| Formula | Space group | System | Functional | Remark | Result | measured |
|---|---|---|---|---|---|---|
| KAgF6 | R-3m | (11-20) surface, 3.8 Å film | GW (G0W0 from r2SCAN) | - | calculated energy gap 6.92 eV | - |
| Ag2 As1 S4 Zn1 | I-4, No. 82 | point defect Se(As), 1 out of 4 | MACE-MPA-0 (machine-learned potential) | - | energy of substitution 1.22 eV | - |
| (110) Au4 Pt1 Sc5 surface | P4/mmm, No. 123 | film thickness 4.7 Å | r2SCAN+SOC | - | work function Φ 3.70 eV | - |
| Au4 Ta1 | C2/m, No. 12 | - | PBEsol | - | electronic density of states near the Fermi level (within about 0.4 eV) 0.656 states/eV per atom | - |
| Zr2Zn3Ga3 | Pmmm | Ge substituting for Ga (next to 2 Ga, 6 Zn and 4 Zr), 1 in 12 | r2SCAN | - | cell parameter a 3.996 angstrom; length of lattice vector b 4.028 angstrom; c-axis lattice parameter 8.161 angstrom; doped-site bond distance d_avg, averaged over the 12 nearest neighbours 2.870 angstrom; per-atom volume change ΔV/V0 -0.038 % | - |
| SrPbCuO2F2 | Cmcm | - | PBEsol | - | electronic density of states near the Fermi level (within about 0.4 eV) 0.244 states/eV per atom; E_mix (ref. Sr2CuO2F2 and Pb2CuO2F2, both I4/mmm) -6.758 meV atom⁻¹ | - |
| strontium metavanadate (SrV2O6) | C2/m, No. 12 | point defect Y(Sr), 1 out of 6 | DD-PBE0 | doubtful: the k-mesh, or the interpolation on it, may be too coarse | calculated energy of the lowest unoccupied state relative to the highest occupied state 0.567 eV | - |
| CdFe2O4 | I41/amd | neutral Cd vacancy, 28-atom cell | HSE06 | - | calculated largest gap near EF 1.840 eV; calculated energy of the lowest unoccupied state relative to the highest occupied state 0.000 eV; net spin magnetic moment per cell 0.000 μB; maximum local spin moment 4.114 μB | CdFe2O4 (Fd-3m): band gap 2.3 eV (n-type) |
| Bi8 Te3 | C2/m, No. 12 | point defect In(Bi) (site 4 of 4), 1 out of 24 | LDA | - | calculated energy of the lowest unoccupied state relative to the highest occupied state 0.000 eV | - |
| Au1 Lu1 Si1 | P-6m2, No. 187 | point defect In(Si), 1 out of 8 | GAM | doubtful: it includes the strain energy of another functional's geometry | energy of substitution 0.98 eV | - |
| (100) In1 La4 Te3 surface | I4/mmm, No. 139 | film thickness 16.0 Å | rMS-RPBEl | doubtful: it includes the strain energy of another functional's geometry | γ_surf 0.42 J m-2 | - |
| K2 Mg1 Sn1 Te4 | I-42m, No. 121 | - | PBEsol | doubtful | mean clamped-ion dielectric constant 7.647; directionally averaged long-wavelength refractive index 2.765 | - |